DFT results

dangling orbital on nitrogen bridging two Si atoms close to where nitrided SiO$_2$ meets the (001) face of silicon, 1.9 Å into the amorphous SiO2 from interface 2, total charge +1, reaction: N-H → bare N + H in a nearby bond / hybrid DFT (HSE06) (remark: one path at one site in one model; a carrier stays in the bands, so the reacting atoms have another charge; not checked against measurements) / ΔE‡ (forward): 3.90 eV / activation energy for the reverse reaction, E$_a$,r: 0.78 eV / reaction energy (negative = exothermic): 3.13 eV
near-interface V_O for SiO$_2$ on the polar c-plane faces of 4H-SiC, 5.2 Å into the amorphous SiO2 from interface 1, the Si face, (0001), of 4H-SiC against SiO2, total charge 0, reaction: Si-Si + H2 → Si-H + H-Si / DFT (r2SCAN) (remark: one path at one site in one model; not checked against measurements) / ΔE‡ (forward): 2.00 eV / activation energy for the reverse reaction, E$_a$,r: 3.27 eV / reaction energy (negative = exothermic): -1.27 eV
a Si dangling bond (backed by two O and one Si) near the interface of SiO2 on Si0.75Ge0.25(110) strained to Si, 1.4 Å into the amorphous SiO2 from interface 1, total charge 0, reaction: Si-H → bare Si + H in a nearby bond / HISS (remark: one path at one site in one model; the bonds that change differ from those named; a lower spin state wasn't relaxed; the same calculation in HSE06 missed its lab check) / ΔE‡ (forward): 3.37 eV / activation energy for the reverse reaction, E$_a$,r: 0.72 eV
a regular O atom near the interface of amorphous HfO2 on amorphous InGaZnO4, 1.4 Å into the amorphous InGaZnO4 from interface 1, total charge +1, reaction: O-H → H on another O, sought towards the channel's middle / HISS (remark: one path at one site in one model; not checked against measurements) / ΔE‡ (forward): 0.51 eV
defect-free O site near the all-amorphous interface of Al$_2$O$_3$ on InGa$_3$Zn$_2$O$_8$, 3.1 Å into the amorphous Al2O3 from interface 2, total charge +1, reaction: O-H → H on another O, sought towards the channel's middle / DFT (r2SCAN) (remark: one path at one site in one model; not checked against measurements) / ΔE‡ (forward): 0.21 eV / activation energy for the reverse reaction, E$_a$,r: 0.29 eV / reaction energy (negative = exothermic): -0.07 eV
As dangling bond with mixed Al/Ga/In back bonds (one of each) near the As-terminated In$_{0.5}$Ga$_{0.5}$As(001)/Al$_2$O$_3$ interface, 1.1 Å into the In0.5Ga0.5As from interface 1, the upper As-terminated (001) face of In0.5Ga0.5As against Al2O3, total charge 0, reaction: among the atoms of As• + HF, a step that breaks F-H and forms As-H / hybrid DFT (HSE06) (remark: one path at one site in one model; a more direct path may be much lower; not checked against measurements) / ΔE‡ (forward): 0.09 eV / activation energy for the reverse reaction, E$_a$,r: 0.77 eV
V_O near the a-SiO$_2$/a-InGaZnO$_4$ interface, 3.1 Å into the amorphous InGaZnO4 from interface 2, total charge +2, reaction: H in the O vacancy + H on a nearby anion → the vacancy + H2 / HISS (remark: one path at one site in one model; the H2 is bound to the site; the reactants have a lower arrangement; not checked against measurements) / ΔE‡ (forward): 1.18 eV
Si dangling bond with three Si back-bonds in the near-interface region of Si(001) covered by Si$_2$N$_2$O, 1.0 Å into the Si from interface 2, total charge 0, reaction: Si• + HF → Si-F + H / RPBE (remark: one path at one site in one model; a route with other bond changes is lower; the released atom ends up bonded, not free; not checked against measurements) / ΔE‡ (forward): 0.91 eV / activation energy for the reverse reaction, E$_a$,r: 1.32 eV
a Si dangling bond (backed by one Ge, one O and one Si) near the interface of HfO2/SiO2 on Si0.75Ge0.25(001) strained to Si, 0.6 Å into the Si0.75Ge0.25 from interface 1, the upper (001) face of Si0.75Ge0.25 against SiO2, total charge 0, reaction: Si-H → H in one of that atom's back bonds / HISS (remark: one path at one site in one model; the same calculation in HSE06 missed its lab check) / ΔE‡ (forward): 2.43 eV / activation energy for the reverse reaction, E$_a$,r: 0.07 eV / reaction energy (negative = exothermic): 2.36 eV
a Si dangling bond (backed by two Si and one O) near the interface of HfO2/nitrided SiO2 on Si(001), 0.4 Å into the Si from interface 4, the lower (001) face of Si against SiO2, total charge 0, reaction: Si• + H2 → Si-H + H / DFT (r2SCAN) (remark: one path at one site in one model; the released atom ends up bonded, not free; more than one step, with one saddle converged; the same calculation in HSE06 missed its lab check) / ΔE‡ (forward): 0.96 eV
defect-free O site near the all-amorphous interface of Al$_2$O$_3$ on In$_3$GaZn$_2$O$_8$, 5.2 Å into the amorphous Al2O3 from interface 2, total charge +1, reaction: O-H → H on another O, sought towards the channel's middle / hybrid DFT (HSE06) (remark: one path at one site in one model; not checked against measurements) / ΔE‡ (forward): 0.11 eV / activation energy for the reverse reaction, E$_a$,r: 0.14 eV / reaction energy (negative = exothermic): -0.03 eV
V_O near the a-HfO$_2$/a-In$_3$GaZn$_2$O$_8$ interface, 1.2 Å into the amorphous In3GaZn2O8 from interface 1, total charge 0, reaction: the O vacancy + H2 → 2 H on its cations / RPBE (remark: one path at one site in one model; not checked against measurements) / ΔE‡ (forward): 1.45 eV / activation energy for the reverse reaction, E$_a$,r: 1.46 eV / reaction energy (negative = exothermic): -0.01 eV